Computed values

Crystal & Symmetry & System & Theory & Result \\
\hline
Fe$_{3}$GaSi$_{2}$ & P6/mmm, hexagonal & biaxial ε$_{∥}$ = +1.6%, (0001) plane & TM & N(E) within ~0.4 eV of E$_{F}$ 0.470 states/eV per atom; largest atomic spin magnetic moment 1.645 μB \\
BaTaO$_{3}$ & Pm$\bar{3}$m, cubic & - & DFT-PBEsol & N(E) within ~0.4 eV of E$_{F}$ 0.228 states/eV per atom; polycrystalline shear modulus in the Voigt-Reuss-Hill approximation 97.06 GPa; polycrystalline Young's modulus (Hill) 250.2 GPa; C$_{11}$ 386.6 GPa; C$_{12}$ 102.5 GPa; C$_{44}$ 74.90 GPa \\
NbW$_{4}$RuC$_{6}$ & P$\bar{6}$m2, hexagonal & - & DFT-r2SCAN & N(E) within ~0.4 eV of E$_{F}$ 0.309 states/eV per atom \\
HfVS$_{2}$Se$_{2}$ & P2/m, monoclinic & - & MS0 & N(E) within ~0.4 eV of E$_{F}$ 0.323 states/eV per atom; spin polarization near E$_{F}$ 61.11 %; largest atomic spin magnetic moment 1.384 μB \\